YSeH (space group P-6m2); GW (G0W0@LDA); computed bandgap: 2.30 eV
Al4SeS3 (space group P-3m1), P-3m1 order with 0% unlike pairs; PBE+D3(BJ); computed bandgap: 1.29 eV
ZrO2 (space group P42/nmc), -2% uniaxial strain along [110]; HSE06@PBE; computed bandgap: 6.08 eV; vs observed: unstrained ZrO2 (tetragonal, P42/nmc): band gap = 5.8 eV
cubic rubidium lead trichloride; revPBE; computed bandgap: 2.20 eV